Computed values

According to HSE06-D3//r²SCAN+rVV10, adsorbed AlCl3 on Si(111):Cl with every surface Si site bearing one Cl (non-dissociative adsorption, θ = 0.87 nm⁻²) (remark: not checked against measurements; counts from the monomer, though the vapour can be largely dimers) has an adsorption energy, defined as E(adsorbate/surface) − E(surface) − E(free adsorbate) of -0.43 eV.
At the RPBE-D3//r²SCAN+rVV10 level, IF5 adsorbed on α-cristobalite SiO2(101) with 4.9 single silanols per nm² (coverage 0.61 per nm², intact) (remark: the same calculation in r2SCAN+rVV10 missed its lab check) shows an adsorption energy, defined as E(adsorbate/surface) − E(surface) − E(free adsorbate) of -0.54 eV.
At the rev-vdW-DF2//r²SCAN+rVV10 level, ZrCp(NMe2)3 adsorbed on fluorinated monoclinic HfO2(001), with 7.6 bridging F per nm² (coverage 0.95 × 10¹⁴ cm⁻², molecular state) (remark: not checked against measurements; one of several forms of this termination; the surface is metastable, as it has a lower form) shows an adsorption energy, defined as E(adsorbate/surface) − E(surface) − E(free adsorbate) of -1.86 eV.
At the RPBE//rev-vdW-DF2 level, adsorbed HCOOH on Ru(10-11) (remark: the same calculation in rev-vdW-DF2 missed its lab check) shows an energy of adsorption (negative = exothermic) of 0.00 eV and a ΔE$_{f}$ (vs. H$_{2}$O(g), CH$_{4}$(g), H$_{2}$(g)) of 2.13 eV.
According to HSE06-D3//r²SCAN+rVV10, TiCl$_{4}$-adsorbed fluorinated α-Al$_{2}$O$_{3}$(1-102) slab with 8.2 terminal and 8.2 bridging F per nm² (coverage 0.82 × 10¹⁴ cm⁻², molecular state) (remark: not checked against measurements; the surface is metastable, as it has a lower form; at best metastable, as a reacted form is lower in r2SCAN+rVV10; a bond of the surface opens) has an adsorption energy, defined as E(adsorbate/surface) − E(surface) − E(free adsorbate) of -1.72 eV.
At the optB88-vdW//rev-vdW-DF2 level, F* on Mo(110) with 16.9 pre-adsorbed Si* per nm² (surface cell area 1.12 nm²) (remark: the same calculation in rev-vdW-DF2 missed its lab check on clean surfaces) shows an energy of adsorption (negative = exothermic) of -5.17 eV and a weakening of adsorption relative to the clean surface (positive if weaker) of 0.01 eV.